compound	symmetry	system	method	frequency at 50% cumulative lattice thermal conductivity for 100 nm grains [cm^-1]	frequency at 90% cumulative lattice thermal conductivity for 100 nm grains [cm^-1]
MgIn2VO6	P1	at 300 K	r2SCAN+U	80	163
MoHgO$_{4}$	C2/c	T = 300 K	r²SCAN	57	313
Ga$_{2}$SrP$_{2}$	P6$_{3}$/mmc	T = 300 K	r²SCAN	90	152
BiI2Br	C2/m	at 300 K	r2SCAN+rVV10	22	109
sphene (TiCaSiO$_{5}$)	C2/c	T = 300 K	r²SCAN	147	493
MgAg$_{2}$P$_{2}$S$_{6}$	C2/c	T = 300 K	r2SCAN+rVV10	45	147
Mg$_{4}$Te$_{3}$Se	R3m	T = 300 K	r2SCAN+rVV10	52	93
RbDyO2	R-3m	at 300 K	r²SCAN	93	174